Computed values

Calculations on the (11-20) surface plane of trigonal InAlAsSb [P3m1] (thickness t = 6.4 Å) with DFT-PBEsol yield an ionization potential of 4.98 eV.

Calculations on the (110) surface of In3PAs2 [C2221] (5.7 Å film) with HSEsol yield an ionization potential of 5.12 eV.

With HSE03, we obtain for the (100) surface plane of tetragonal KLaTi2O6 [I-42m] (thickness t = 10.9 Å) an ionization potential of 7.02 eV.

Calculations on the (11-20) surface plane of rhombohedral HgSnCO [R3m] (thickness t = 14.5 Å) with DFT-r2SCAN yield an ionization potential of 5.47 eV.

Calculations on the (010) surface plane of orthorhombic GaAl2PAs2 [Imm2] (thickness t = 6.0 Å) with DFT-PBE yield an ionization potential of 5.35 eV.

Calculations on a nanosheet of monoclinic SnGeBi4Te8 [C2/m] (1 monolayer) with vdW-DF-C09 yield an ionization potential of 5.08 eV.

Calculations on the (110) surface plane of HP3-silicon disulfide (thickness t = 8.0 Å) with DFT-PBE yield an ionization potential of 6.75 eV.

With DFT-HSE06, we obtain for the (100) surface plane of tetragonal GeSc2Te4 [I-4m2] (thickness t = 5.8 Å) an ionization potential of 5.19 eV.

Calculations on a sheet of Si3H [P-3m1] (2 layers) with HSE06@PBE yield an ionization potential of 4.96 eV.

With PBE+D3(BJ), we obtain for a nanosheet of berndtite (tin disulfide) [P-3m1] (1 monolayer) an ionization potential of 6.76 eV. Measurements on SnS2 (P-3m1) find an ionisation energy of 6.44 eV (single crystal, 300 K, slight surface contamination, possible band bending, XPS).

With rSCAN, we obtain for the (001) surface plane of cotunnite-type strontium hydride [Pnma] (thickness t = 7.2 Å) an ionization potential of 4.74 eV.

Calculations on the (0001) surface plane of epsilon-indium sulfide (thickness t = 11.9 Å) with HSE06@PBE yield an ionization potential of 7.38 eV.